third intermediate in the aqueous cleavage of the Si-Sn bond of SiH2(OH)-SnH3 (a cluster model of SiGeSn) by HF2⁻, 3 further explicit waters, etchant at 1 mol/L, direct path with no adduct; at this point: with the bond broken and a new group on the center by B3LYP-D4/C-PCM => Si–Sn distance to the leaving group 5.427 Å
eighth transition state in the aqueous oxidation of the Si-Sn bond of SiF3-SnH3 (a cluster model of SiGeSn) by HO2⁻, 3 further explicit waters, etchant at 1 mol/L, multistep oxidation; at this point: Sn-O forms, Si-Sn breaks and O-O breaks by B3LYP-D4/C-PCM => Si–Sn distance to the leaving group 2.745 Å, imaginary frequency (absolute value) 446 cm-1
fourth intermediate in the aqueous oxidation of the Si-Sn bond of SiF3-SnH3 (a cluster model of SiGeSn) by HO2⁻, 3 further explicit waters, etchant at 1 mol/L, multistep oxidation; at this point: with the bond broken and a new group on the center by B3LYP-D4/C-PCM => Si–Sn distance to the leaving group 4.805 Å
second intermediate in the aqueous oxidation of the Si-Sn bond of Si(OH)3-SnH3 (a cluster model of SiGeSn) by H2O2, 3 further explicit waters, etchant at 1 mol/L, multistep oxidation; at this point: with the bond broken and a new group on the center by B3LYP-D4/C-PCM => Si–Sn distance to the leaving group 4.479 Å
the third transition state in the aqueous cleavage of the Si-Sn bond of SiH2(OH)-SnH3 (a cluster model of SiGeSn) by OH⁻, 3 further explicit waters, etchant at 1 mol/L, associative path; at this point: H transfer by B3LYP-D4/C-PCM => Si–Sn distance to the leaving group 4.169 Å, imaginary frequency (absolute value) 1062 cm-1
intermediate in the aqueous cleavage of the Si-Sn bond of SiH2(OH)-SnH3 (a cluster model of SiGeSn) by water, 3 further explicit waters, in pure water, direct path with no adduct; at this point: with the bond broken and a new group on the center by B3LYP-D4/C-PCM => Si–Sn distance to the leaving group 4.503 Å